SiOC(CH$_{3}$)(CHC(CH$_{3}$)(O)) adsorbed on the Ir (100) facet was studied in rev-vdW-DF2, where its closest C(ads)–Ir(surf) contact equals 2.12 Å, its closest O(ads)–Ir(surf) contact equals 2.01 Å, its closest Si(ads)–Ir(surf) contact equals 2.38 Å, its maximum C-C bond length within the adsorbate equals 1.56 Å, its maximum C–O bond distance in the adsorbate equals 1.38 Å and its O-Si bond length of the adsorbed species equals 1.77 Å.
Within rev-vdW-DF2, CH3 adsorbed on Si-terminated IrSi(011) (axes b < a < c) precovered with 8.9 CH3 per nm² (1.57 nm² cell) (remark: the layer has a lower arrangement that the search missed) is found to have a closest C(ads)–Ir(surf) contact of 2.15 Å and a maximum C–H bond distance in the adsorbate of 1.10 Å.